RbLiGa2S4 (I-4) | HSE06 hybrid DFT | calculated minimum direct band gap: 3.591 eV
intermetallic Ag4Al3 (Immm, no. 71), +1% biaxial strain in the (001) plane | EAM (force field) (remark: doubtful: it relaxed to a cell whose proportions differ from the given one's by over 8%; without LO-TO splitting) | highest-frequency Γ mode without LO–TO splitting: 251 cm-1